Simulation summary

We ran HSE06 on the potassium beryllium gallium fluoride KBe2GaF8 (space group C2/m) and found that its theoretical smallest direct band-gap energy E_g,dir is 8.70 eV and its theoretical E_g^SOC is 8.62 eV.
We ran r²SCAN+rVV10 on the sodium protactinium neptunium telluride Na2PaNpTe4 (space group P2/m) and found that its maximum sphere-projected spin moment is 3.91 μ_B.
We ran r2SCAN on the Nb-Fe-Co compound Nb2Fe3Co (space group P6_3/mmc) and found that its d(log moment)/d(log volume) is 1.33 and its inverse volume compressibility is 163 GPa.
We ran r2SCAN on the palladium platinum germanide PdPt14Ge (space group Cmmm) and found that its L* is 88, its CIELAB a* is 1, its b* coordinate in CIELAB colour space is 5 and its metric chroma C*_ab is 5.